Computed values

1. rhombohedral Ca4OCl6 (space group R3, #146): DFT-PBE formation energy -2.50 eV per atom
2. orthorhombic CsKCa2F6 (space group Imm2, #44): r²SCAN0 formation energy -3.78 eV per atom
3. BaSrCu4O4 (space group I-4m2): DFT-r2SCAN formation energy -1.50 eV per atom
4. tetragonal Ba3FeAuO4 (space group I4/mcm, #140): DFT-r2SCAN formation energy -1.96 eV per atom
5. CuBr (space group P4/nmm): DFT-r2SCAN formation energy -0.33 eV per atom [measured: CuBr (F-43m): formation enthalpy -104.6 kJ/mol (298 K)]
6. MnTcI3Br3 (space group P3): r²SCAN+U formation energy -0.67 eV per atom
7. orthorhombic Er2Co3Al9 (space group Cmcm, #63): DFT-r2SCAN formation energy -0.54 eV per atom
8. tetragonal Rh3P2 (space group P-4m2, #115): DFT-r2SCAN formation energy -0.76 eV per atom
9. SrAuGaGe2 (space group I4mm): DFT-r2SCAN formation energy -0.47 eV per atom
10. magnesite (MgCO3): DFT-PBE formation energy -2.03 eV per atom [measured: formation enthalpy -1096 kJ/mol, or -2.272 eV/atom (trigonal)]
11. tetragonal Mn2Ni5Pd (space group I4/mmm, #139): r²SCAN+rVV10 formation energy -0.19 eV per atom
12. monoclinic Rb4Mn7As6 (space group C2, #5): r²SCAN+rVV10 formation energy -0.53 eV per atom
13. Rh4CuAl3 (space group P4/mmm): DFT-r2SCAN formation energy -0.89 eV per atom
14. hexagonal TmRhSn (space group P-62m, #189): DFT-PBE formation energy -0.89 eV per atom
15. tetragonal K3NaS2 (space group P42/mcm, #132): r²SCAN+rVV10 formation energy -1.24 eV per atom
16. hexagonal LaB2N3 (space group P6/mmm, #191): DFT-r2SCAN formation energy -1.14 eV per atom
17. Li4GeO4 (space group C2/c): DFT-r2SCAN formation energy -2.07 eV per atom
18. L12 VNi3 (space group Pm-3m): DFT-r2SCAN formation energy -0.16 eV per atom
19. tetragonal NiMn2F6 (space group P42/mnm, #136): DFT-r2SCAN formation energy -2.68 eV per atom
20. NaAgLu2Te4 (space group R3m): DFT-HSE06 formation energy -1.25 eV per atom
21. orthorhombic CoBeSi (space group Pnma, #62): DFT-r2SCAN formation energy -0.12 eV per atom
22. hexagonal K3Ta3O6(BO3)2 (space group P-62m, #189): r²SCAN+rVV10 formation energy -2.90 eV per atom
23. orthorhombic K4PtSe5 (space group Pmm2, #25), non-spin-polarized: r²SCAN+rVV10 formation energy -0.98 eV per atom
24. orthorhombic KTl2CuO2 (space group Pnnm, #58): r²SCAN+rVV10 formation energy -0.85 eV per atom